cubic NiUBa2O6 in Fm-3m, cubic / r2SCAN / calculated largest energy gap near the Fermi level: 1.362 eV / calculated energy separation between the highest filled and lowest empty states: 1.362 eV
tetragonal Fe3Mn(110) slab in P4/mmm, tetragonal, 7.8 Å film / GAM (remark: doubtful) / electron work function: 4.4 eV
monoclinic Ga7InAs8 in Pm, monoclinic, neutral H(i) defect, 32-atom cell / r2SCAN / calculated largest energy gap near the Fermi level: 0.544 eV / calculated energy separation between the highest filled and lowest empty states: 0.000 eV
cubic Sn3CaBa4O12 in Im-3m, cubic, neutral V(O) defect (next to 1 Ca and 1 Sn), 40-atom cell, from the pure elements / r2SCAN / E_form: -0.2 eV
NbW4Mo5 in P4/mmm / r2SCAN+SOC / volume: 16 Å³/atom
tetragonal Al4Ni2MoNb in P-4m2, tetragonal, neutral Ni(Al) defect (next to 4 Al, 4 Nb and 4 Ni), 32-atom cell / r2SCAN / mean outward relaxation of the nearest neighbours around the defect: -0.042 angstrom / largest displacement of a host atom: 0.065 angstrom
orthorhombic Al4CoTi(010) slab in Amm2, orthorhombic, 5.9 Å film / LDA / DOS near E_F (about ±0.2 eV): 0.877 states/eV per atom
tetragonal barium zirconate in I4/mcm, tetragonal, Mg(Zr) defect, 1 in 8 / LDA (remark: doubtful: the moment doesn't fit the electron count, so bands are partly filled on this k-mesh) / net spin magnetisation per cell: 1.005 μB / largest atomic spin magnetic moment: 0.081 μB